DFT results

The reaction MoCl5 → MoCl4* + Cl* at a full inhibitor layer of acetone (bound by acetone → C3H5O* + ½ H2; 3.4 per nm²) on bare TiN(100) (1.78 nm² cell, gas at 10 Pa) was studied in transition-state theory on optB88-vdW//r²SCAN+rVV10 (remark: not checked against measurements; from a constrained structure, not a true saddle; with estimated vibrations), where its log10 of the site-normalized net reaction rate in s⁻¹ at 250 °C, with competing channels neglected equals 4.1, its log10 of the site-normalized net reaction rate in s⁻¹ at 400 °C, with competing channels neglected equals 4.1 and its log10 of the site-normalized net reaction rate in s⁻¹ at 550 °C, with competing channels neglected equals 3.8. The reaction OH* + Si(OH)(OtBu)3 → C12H27O4Si* + H2O (Si(OH)(OtBu)3 = tris(tert-butoxy)(hydroxy)silane) at a full inhibitor layer of (dimethylamino)trimethylsilane (bound by SiMe3(NMe2) + H* → SiC3H9* + C2H7N; 2.8 per nm²), less one molecule per cell, on amorphous SiO2 with 4.1 OH per nm² (1.45 nm² cell, gas at 10 Pa) was studied in transition-state theory on HSE06-D3(BJ)//r²SCAN+rVV10 (remark: not checked against measurements; one patch of a glass that a learned potential made; the slab has a lower form; with estimated vibrations), where its log10 of the site-normalized net reaction rate in s⁻¹ at 150 °C, with competing channels neglected equals -10.9, its log10 of the site-normalized net reaction rate in s⁻¹ at 250 °C, with competing channels neglected equals -9.5 and its log10 of the site-normalized net reaction rate in s⁻¹ at 350 °C, with competing channels neglected equals -8.5. Within transition-state theory on r²SCAN+rVV10, the reaction RuCpEt(CO)2 → Ru(C5H5)Et(CO)* + CO* (RuCpEt(CO)2 = dicarbonyl(cyclopentadienyl)(ethyl)ruthenium) at a full inhibitor layer of aniline (bound by aniline → C6H6N* + ½ H2; 5.4 per nm²) on clean (111) surface of copper (1.48 nm² cell, gas at 10 Pa) (remark: not checked against measurements; a structure isn't fully relaxed; a surface atom is drawn up, over an unknown barrier; from a constrained structure, not a true saddle; its electronic state is in doubt; the final products' energy is unknown; with estimated vibrations) is found to have a log10 of the site-normalized net reaction rate in s⁻¹ at 150 °C, with competing channels neglected of -33.1, a log10 of the site-normalized net reaction rate in s⁻¹ at 250 °C, with competing channels neglected of -27.2 and a log10 of the site-normalized net reaction rate in s⁻¹ at 350 °C, with competing channels neglected of -23.1. The reaction O-H* + HfCl4 → O-HfCl3* + HCl at a full inhibitor layer of butyl(dimethylamino)dimethylsilane (bound by SiMe2(nBu)(NMe2) + H* → SiC6H15* + C2H7N; 2.5 per nm²) on amorphous HfO2 with 6.7 OH per nm² (1.19 nm² cell, gas at 10 Pa) was studied in transition-state theory on r²SCAN+rVV10 (remark: not checked against measurements; from a constrained structure, not a true saddle; one patch of a glass that a learned potential made; other bonds change too; the separated products may be too high; the top may be a constrained point on the way into the layer; with estimated vibrations), where its log10 of the site-normalized net reaction rate in s⁻¹ at 150 °C, with competing channels neglected equals -13.0, its log10 of the site-normalized net reaction rate in s⁻¹ at 250 °C, with competing channels neglected equals -10.9 and its log10 of the site-normalized net reaction rate in s⁻¹ at 350 °C, with competing channels neglected equals -9.4. Within transition-state theory on optB88-vdW//r²SCAN+rVV10, the reaction Ge-H* + Hf(NMe2)4 → Ge-Hf(NMe2)3* + HNMe2 (Hf(NMe2)4 = tetrakis(dimethylamido)hafnium) on 2×1-reconstructed Ge(100) with both atoms of each dimer terminated by one H apiece (1.28 nm² cell, gas at 10 Pa) (remark: r2SCAN+rVV10 missed its lab check on sticking probabilities) is found to have a log10 of the site-normalized net reaction rate in s⁻¹ at 150 °C, with competing channels neglected of 3.6, a log10 of the site-normalized net reaction rate in s⁻¹ at 250 °C, with competing channels neglected of 2.5, a log10 of the site-normalized net reaction rate in s⁻¹ at 350 °C, with competing channels neglected of 1.7 and a log10 of the site-normalized net reaction rate in s⁻¹ at 450 °C, with competing channels neglected of 1.2. The reaction Mo(CO)6 → Mo(CO)5* + CO* on pristine Si–Co–Si trilayer-terminated CoSi2(111) (1.10 nm² cell, gas at 10 Pa) was studied in transition-state theory on rev-vdW-DF2//r²SCAN+rVV10 (remark: this method missed its lab check on sticking probabilities; a higher saddle may lie on the way; a lower, reacted state exists; includes a rearrangement of the surface; other bonds change too; the adsorbed molecule has a nearly broken bond; the product can fall back, so it assumes a further step that takes 1 s), where its log10 of the site-normalized net reaction rate in s⁻¹ at 150 °C, with competing channels neglected equals -1.7, its log10 of the site-normalized net reaction rate in s⁻¹ at 250 °C, with competing channels neglected equals -4.4, its log10 of the site-normalized net reaction rate in s⁻¹ at 350 °C, with competing channels neglected equals -6.3 and its log10 of the site-normalized net reaction rate in s⁻¹ at 450 °C, with competing channels neglected equals -7.6. Within transition-state theory on r²SCAN+rVV10, the reaction Ru(dmbd)(CO)2* + H2 → RuH(dmbd)(CO)2* + H* (with that H on an atom that held the fragment) on amorphous MoO3 with 4.1 OH per nm² (a model of molybdenum's native oxide), carrying the product of Ru(dmbd)(CO)3 → Ru(dmbd)(CO)2* + CO (1.46 nm² cell, gas at 10 Pa) (remark: not checked against measurements; a structure isn't fully relaxed; from a constrained structure, not a true saddle; its electronic state is in doubt; one patch of a glass that a learned potential made; the adsorbed and transition states count from slightly different forms of the surface; the precursor's own reaction is doubtful; the product can fall back, so it assumes a further step that takes 1 s; the reference surface relaxed to a lower form; with estimated vibrations) is found to have a log10 of the site-normalized net reaction rate in s⁻¹ at 150 °C, with competing channels neglected of -4.6, a log10 of the site-normalized net reaction rate in s⁻¹ at 250 °C, with competing channels neglected of -3.8, a log10 of the site-normalized net reaction rate in s⁻¹ at 350 °C, with competing channels neglected of -4.9 and a log10 of the site-normalized net reaction rate in s⁻¹ at 450 °C, with competing channels neglected of -5.7. The reaction Hf(NMe2)4 → Hf(NMe2)3* + NMe2* (Hf(NMe2)4 = tetrakis(dimethylamido)hafnium) at a full inhibitor layer of benzenethiol (bound by PhSH → C6H5S* + ½ H2; 1.9 per nm²) on clean (0001) surface of ruthenium (1.57 nm² cell, gas at 10 Pa) was studied in transition-state theory on rev-vdW-DF2//r²SCAN+rVV10 (remark: not checked against measurements; an unconfirmed saddle; the inhibitors move aside, over an unknown barrier; the product can fall back, so it assumes a further step that takes 1 s; with estimated vibrations), where its log10 of the site-normalized net reaction rate in s⁻¹ at 150 °C, with competing channels neglected equals -20.8, its log10 of the site-normalized net reaction rate in s⁻¹ at 250 °C, with competing channels neglected equals -20.4 and its log10 of the site-normalized net reaction rate in s⁻¹ at 350 °C, with competing channels neglected equals -20.3. Within transition-state theory on r²SCAN+rVV10, the reaction C2H3O2* → C2H3O* + O* at a full inhibitor layer of acetic acid (bound by AcOH → C2H3O2* + ½ H2; 5.2 per nm²) on pristine cubic TaN(100), distorted (1.54 nm² cell) (remark: this method missed its lab check on layers' densities and losses; a structure isn't fully relaxed; faster ways of decomposing weren't searched; the ideal slab's distortion is peculiar to this cell; the product can fall back, so it assumes a further step that takes 1 s; the products may lie far above their lowest places; with estimated vibrations) is found to have a log10 of the site-normalized net reaction rate in s⁻¹ at 150 °C, with competing channels neglected of -20.3, a log10 of the site-normalized net reaction rate in s⁻¹ at 250 °C, with competing channels neglected of -16.4, a log10 of the site-normalized net reaction rate in s⁻¹ at 350 °C, with competing channels neglected of -13.8 and a log10 of the site-normalized net reaction rate in s⁻¹ at 450 °C, with competing channels neglected of -11.9. The reaction Hf(NMe2)4 → Hf(NMe2)3* + NMe2* (Hf(NMe2)4 = tetrakis(dimethylamido)hafnium) on hydroxylated hexagonal La2O3(0001), with 10.0 OH per nm² (1.20 nm² cell, gas at 10 Pa) was studied in transition-state theory on ωB97M-V//r²SCAN+rVV10 (remark: r2SCAN+rVV10 missed its lab check on sticking probabilities; a lower path may exist; includes a rearrangement of the surface; the product can fall back, so it assumes a further step that takes 1 s; the slab has a lower form; the surface has many forms, and lower ones may exist; with estimated vibrations), where its log10 of the site-normalized net reaction rate in s⁻¹ at 150 °C, with competing channels neglected equals -7.6, its log10 of the site-normalized net reaction rate in s⁻¹ at 250 °C, with competing channels neglected equals -7.1, its log10 of the site-normalized net reaction rate in s⁻¹ at 350 °C, with competing channels neglected equals -9.3 and its log10 of the site-normalized net reaction rate in s⁻¹ at 450 °C, with competing channels neglected equals -11.0. Within transition-state theory on optB88-vdW//r²SCAN+rVV10, the reaction Ru(tmm)(CO)3 → C7H5O3Ru* + H* (by C-H scission; Ru(tmm)(CO)3 = tricarbonyl(trimethylenemethane)ruthenium) at a full inhibitor layer of aniline (bound by aniline → C6H6N* + ½ H2; 3.0 per nm²) on clean (111) surface of rhodium (0.99 nm² cell, gas at 10 Pa) (remark: not checked against measurements; assumes that the H is carried off; its electronic state is in doubt; r2SCAN+rVV10's magnetism here may be an artefact; with estimated vibrations) is found to have a log10 of the site-normalized net reaction rate in s⁻¹ at 150 °C, with competing channels neglected of -15.3, a log10 of the site-normalized net reaction rate in s⁻¹ at 250 °C, with competing channels neglected of -12.9 and a log10 of the site-normalized net reaction rate in s⁻¹ at 350 °C, with competing channels neglected of -11.1. Within transition-state theory on optB88-vdW//r²SCAN+rVV10, the reaction MoOF4 → MoF4* + O* at a full inhibitor layer of butanethiol (bound by BuSH → C4H9S* + ½ H2; 6.1 per nm²) on clean (110) surface of tungsten (1.48 nm² cell, gas at 10 Pa) (remark: not checked against measurements; from a constrained structure, not a true saddle; the adsorbed precursor is ionized, so this holds only at about one per cell; the inhibitors move aside, over an unknown barrier; the top may be a constrained point on the way into the layer; with estimated vibrations) is found to have a log10 of the site-normalized net reaction rate in s⁻¹ at 250 °C, with competing channels neglected of -8.1, a log10 of the site-normalized net reaction rate in s⁻¹ at 400 °C, with competing channels neglected of -6.3 and a log10 of the site-normalized net reaction rate in s⁻¹ at 550 °C, with competing channels neglected of -5.2. The reaction MoO2Cl2 → MoO2Cl* + Cl* at a full inhibitor layer of aniline (bound by aniline + OH* → C6H6N* + H2O; 4.9 per nm²), less one molecule per cell, on wurtzite ZnO(0001) surface hydroxylated with 5.6 OH/nm² at bridging sites (1.44 nm² cell, gas at 10 Pa) was studied in transition-state theory on r²SCAN+rVV10 (remark: not checked against measurements; from a constrained structure, not a true saddle; in the adsorbed product the ligand only bridges to the surface; other bonds change too; the polar slab has an unscreened field; the product can fall back, so it assumes a further step that takes 1 s; the top may be a constrained point on the way into the layer; the top of the way in, as none of the reaction's own was located; with estimated vibrations), where its log10 of the site-normalized net reaction rate in s⁻¹ at 250 °C, with competing channels neglected equals -1.3, its log10 of the site-normalized net reaction rate in s⁻¹ at 400 °C, with competing channels neglected equals -2.3 and its log10 of the site-normalized net reaction rate in s⁻¹ at 550 °C, with competing channels neglected equals -4.3. Within transition-state theory on optB88-vdW//r²SCAN+rVV10, the reaction Ru(Et-chd)* + H2 → Ru(H2)* + Et-chd (with the co-reactant's H-H bond parted) on amorphous Ta2O5 with 4.7 OH per nm², carrying the product of Ru(PhEt)(Et-chd) → RuC8H12* + C8H10* (and then C8H10 leaves to the gas) (1.27 nm² cell, gas at 10 Pa) (remark: not checked against measurements; a barrierless path may exist; a higher saddle may lie on the way; a lower path may exist; includes a rearrangement of the surface; one patch of a glass that a learned potential made; the precursor's own reaction is doubtful; the slab has a lower form) is found to have a log10 of the site-normalized net reaction rate in s⁻¹ at 150 °C, with competing channels neglected of -11.8, a log10 of the site-normalized net reaction rate in s⁻¹ at 250 °C, with competing channels neglected of -9.0, a log10 of the site-normalized net reaction rate in s⁻¹ at 350 °C, with competing channels neglected of -7.2 and a log10 of the site-normalized net reaction rate in s⁻¹ at 450 °C, with competing channels neglected of -5.8. Within transition-state theory on optB88-vdW//r²SCAN+rVV10, the reaction Mo(CO)6 → Mo(CO)5* + CO on hydroxylated rutile SnO2(110), with 4.7 terminal OH and 4.7 bridging OH per nm² (1.29 nm² cell, gas at 10 Pa) (remark: r2SCAN+rVV10 missed its lab check on sticking probabilities; sensitive to the slab's thickness) is found to have a log10 of the site-normalized net reaction rate in s⁻¹ at 150 °C, with competing channels neglected of -8.2, a log10 of the site-normalized net reaction rate in s⁻¹ at 250 °C, with competing channels neglected of -6.6, a log10 of the site-normalized net reaction rate in s⁻¹ at 350 °C, with competing channels neglected of -5.5 and a log10 of the site-normalized net reaction rate in s⁻¹ at 450 °C, with competing channels neglected of -4.6. Within transition-state theory on r²SCAN+rVV10, the reaction [C6H17N2Si]* + Ru(tmm)(CO)3 → [C6H17N2Si]Ru(tmm)(CO)2* + CO (Ru(tmm)(CO)3 = tricarbonyl(trimethylenemethane)ruthenium) at a full inhibitor layer of bis(dimethylamino)dimethylsilane (bound by SiMe2(NMe2)2 → SiC6H17N2* + ½ H2; 2.0 per nm²) on clean (110) surface of molybdenum (1.54 nm² cell, gas at 10 Pa) (remark: not checked against measurements; an upper limit; from a constrained structure, not a true saddle; the final products' energy is unknown; the true top may be higher; with estimated vibrations) is found to have a log10 of the site-normalized net reaction rate in s⁻¹ at 150 °C, with competing channels neglected of -19.3, a log10 of the site-normalized net reaction rate in s⁻¹ at 250 °C, with competing channels neglected of -16.2 and a log10 of the site-normalized net reaction rate in s⁻¹ at 350 °C, with competing channels neglected of -14.0. Within transition-state theory on r²SCAN+rVV10, the reaction [C2H3O2]* + MoCl5 → Cl* + [C2H3O2]MoCl4 at a full inhibitor layer of acetic acid (bound by AcOH + OH* → C2H3O2* + H2O; 3.4 per nm²), less one molecule per cell, on amorphous WO3 with 4.1 OH per nm² (a model of tungsten's native oxide) (1.46 nm² cell, gas at 10 Pa) (remark: not checked against measurements; from a constrained structure, not a true saddle; one patch of a glass that a learned potential made; with estimated vibrations) is found to have a log10 of the site-normalized net reaction rate in s⁻¹ at 250 °C, with competing channels neglected of -3.0, a log10 of the site-normalized net reaction rate in s⁻¹ at 400 °C, with competing channels neglected of -2.4 and a log10 of the site-normalized net reaction rate in s⁻¹ at 550 °C, with competing channels neglected of -2.1. Within transition-state theory on r²SCAN+rVV10, the reaction Mo(CO)6 → Mo(CO)5* + CO* on NiSi(010) without adsorbates, in the Pnma convention that takes b as the shortest axis (1.13 nm² cell, gas at 10 Pa) (remark: this method missed its lab check on sticking probabilities; a lower path may exist; the product can fall back, so it assumes a further step that takes 1 s; the slab has a lower form) is found to have a log10 of the site-normalized net reaction rate in s⁻¹ at 150 °C, with competing channels neglected of 0.2, a log10 of the site-normalized net reaction rate in s⁻¹ at 250 °C, with competing channels neglected of 1.7, a log10 of the site-normalized net reaction rate in s⁻¹ at 350 °C, with competing channels neglected of 1.3 and a log10 of the site-normalized net reaction rate in s⁻¹ at 450 °C, with competing channels neglected of 0.6. The reaction RuH(PhEt)* + H2 → RuH2(PhEt·H)* on Si(100)-(2×1), with one H on each dimer atom, carrying the product of Ru(PhEt)(Et-chd) → Ru(PhEt)* + Et-chd (1.18 nm² cell, gas at 10 Pa) was studied in transition-state theory on HSE06-D3(BJ)//r²SCAN+rVV10 (remark: not checked against measurements; a lower path may exist; the path runs on past a lower product; the precursor's own reaction is doubtful; the product can fall back, so it assumes a further step that takes 1 s; with estimated vibrations), where its log10 of the site-normalized net reaction rate in s⁻¹ at 150 °C, with competing channels neglected equals -20.6, its log10 of the site-normalized net reaction rate in s⁻¹ at 250 °C, with competing channels neglected equals -18.5, its log10 of the site-normalized net reaction rate in s⁻¹ at 350 °C, with competing channels neglected equals -17.1 and its log10 of the site-normalized net reaction rate in s⁻¹ at 450 °C, with competing channels neglected equals -16.0. Within transition-state theory on rev-vdW-DF2//r²SCAN+rVV10, the reaction O-H* + Hf(NMe2)4 → O-Hf(NMe2)3* + HNMe2 (Hf(NMe2)4 = tetrakis(dimethylamido)hafnium) at a full inhibitor layer of acetylacetone (enol) (bound by Hacac + OH* → C5H7O2* + H2O; 2.5 per nm²), less one molecule per cell, on disordered RuO2 layer on Ru(0001), with 3.8 OH per nm² (a model of ruthenium's native oxide) (1.57 nm² cell, gas at 10 Pa) (remark: not checked against measurements; an unconfirmed saddle; its electronic state is in doubt; one patch of a glass that a learned potential made; other bonds change too; with estimated vibrations) is found to have a log10 of the site-normalized net reaction rate in s⁻¹ at 150 °C, with competing channels neglected of 4.1, a log10 of the site-normalized net reaction rate in s⁻¹ at 250 °C, with competing channels neglected of 3.9 and a log10 of the site-normalized net reaction rate in s⁻¹ at 350 °C, with competing channels neglected of 2.9. Within transition-state theory on rev-vdW-DF2//r²SCAN+rVV10, the reaction Hf(NMe2)4 → Hf(NMe2)3* + NMe2* (Hf(NMe2)4 = tetrakis(dimethylamido)hafnium) at a full inhibitor layer of butanal (bound by butanal → C4H7O* + ½ H2; 5.4 per nm²), less one molecule per cell, on clean (111) surface of platinum (1.67 nm² cell, gas at 10 Pa) (remark: not checked against measurements; from a constrained structure, not a true saddle; the final products' energy is unknown; the reference layer relaxed to a lower form; with estimated vibrations) is found to have a log10 of the site-normalized net reaction rate in s⁻¹ at 150 °C, with competing channels neglected of -33.8, a log10 of the site-normalized net reaction rate in s⁻¹ at 250 °C, with competing channels neglected of -28.7 and a log10 of the site-normalized net reaction rate in s⁻¹ at 350 °C, with competing channels neglected of -25.3.